First-principles data

Calculations on BaSrMgGa2Sb4 (#8) with SevenNet-l3i5 (machine-learned potential) (remark: doubtful: it relaxed to a cell whose proportions differ from the given one's by over 8%) yield a bulk modulus of 30 GPa.
With MACE-MPA-0 (machine-learned potential), we obtain for Sc2SbSe (R-3m) (on the lattice of Sc2SbTe) a bulk modulus of 39 GPa.
With EAM (force field), we obtain for CoAu2Al2 (I4/mmm) a bulk modulus of 112 GPa.
Calculations on Fe4Cd3Ge (#123) with DFT-PBEsol yield a bulk modulus of 128 GPa.